DFT results

unsupported (100) nanosheet comprising 8 cationic layers of t-Hf₀.₅Zr₀.₅O₂ (P42/nmc), (hkl) in the 3.6 × 3.6 × 5.2 Å cell setting, Hf/Zr ordered in alternate planes, 2×1 in-plane supercell, no adsorbates by r2SCAN+rVV10 (remark: not checked against measurements; it may have no barrier to the lower form; only metastable) => distance between cation planes 7 and 8, counting from the side with the higher vacuum potential 1.520 Å